First-principles data

According to BEEF-vdW, the (001) facet of orthorhombic PtU [Cmcm, No. 63] (t_film = 4.0 Å) (remark: doubtful: it includes the strain energy of another functional's geometry) has a surface energy γ of 1.4 J/m^2.
At the MS-B86bl level, the (010) facet of orthorhombic AgSbSe [Pnma, No. 62] (t_film = 6.4 Å) (remark: doubtful: it includes the strain energy of another functional's geometry) shows a surface energy γ of 0.1 J/m^2.
At the EAM (force field) level, the (100) surface of Ti2PtAl3 [Cmmm] (9.5 Å film) shows a surface energy γ of 1.2 J/m^2.
At the rMS-RPBEl level, the (001) facet of monoclinic CoMg₄ [C2/c, No. 15] (t_film = 11.7 Å) (remark: doubtful: it includes the strain energy of another functional's geometry) shows a surface energy γ of 0.9 J/m^2.
According to DFT-PBEsol, the (101̄0) facet of hexagonal RhZrAs [P6̄2m, No. 189] (t_film = 11.5 Å) (remark: doubtful: the cell's symmetry or starting geometry may have kept it from a lower structure) has a surface energy γ of 2.2 J/m^2.
At the DFT-HSE06 level, the (101̄0) facet of hexagonal Al₅NiSc₃ [P6̄2m, No. 189] (t_film = 17.3 Å) (remark: doubtful: it includes the strain energy of another functional's geometry) shows a surface energy γ of 1.6 J/m^2.
At the r2SCAN+rVV10 level, the (010) surface of MgCN2 [Pnma] (6.5 Å film) shows a surface energy γ of 0.9 J/m^2.
At the HISS level, the (101) facet of tetragonal Sn₄NiPd [P4/mmm, No. 123] (t_film = 7.3 Å) (remark: doubtful: it includes the strain energy of another functional's geometry) shows a surface energy γ of 0.7 J/m^2.
At the PET-OMAD-S (machine-learned potential) level, the (110) surface of Sc5PdGa4 [P4/mmm] (9.4 Å film) shows a surface energy γ of 1.3 J/m^2.
At the vdW-DF-cx level, the (001) facet of monoclinic CuNi [C2/m, No. 12] (t_film = 8.5 Å) (remark: doubtful: it includes the strain energy of another functional's geometry) shows a surface energy γ of 2.6 J/m^2.
According to vdW-DF, the (112̄0) facet of trigonal WTaTi [P3m1, No. 156] (t_film = 11.3 Å) (remark: doubtful: it includes the strain energy of another functional's geometry) has a surface energy γ of 2.4 J/m^2.
At the DFT-HSE06 level, the (101) surface of SrCu4Sn2 [I4/mcm] (14.0 Å film) (remark: doubtful: it includes the strain energy of another functional's geometry) shows a surface energy γ of 0.9 J/m^2.